Calculated properties

| compound | symmetry | functional | density of states within about 0.4 eV of the Fermi level [states/eV per atom] | energy of mixing from Hf2Ni2Au and Zr2Ni2Au in the P4/mbm structure [meV/atom] |
|---|---|---|---|---|
| HfZr3Ni4Au2 | Amm2, no. 38 | r²SCAN | 0.631 | 1.134 |